| formula | space group | functional | remark | result |
|---|---|---|---|---|
| ordered Ti3Mo0.5W0.5Ge2 | C2/m | r²SCAN+SOC | doubtful: it includes the strain energy of another functional's geometry | enthalpy of formation -0.50 eV per atom |
| NbCsNa2O4 | I-42m | r2SCAN | - | length of lattice vector a 6.008 angstrom; unit-cell parameter c 7.941 angstrom; mass per unit volume 3.891 g/cc; average nearest-neighbor distance 2.127 angstrom; shortest bond length from O to its first coordination sphere 1.857 angstrom; longest O bond length in the first coordination shell 1.857 angstrom |